Task: estimate the optB86b-vdW result for MgB₂H₈ [P4₂nm] (+0.5% biaxial strain in the (100) plane).
Answer: mean electron effective mass 0.63 m_e

Q: What does SevenNet-l3i5 (machine-learned potential) give for PdNiAg2 [Pmmm] (+1.6% biaxial strain in the (010) plane, other dimensions held)?
A: The energy relative to the unstrained cell is 6.585 meV/atom and the mean in-plane stress, positive in tension is 4.002 GPa.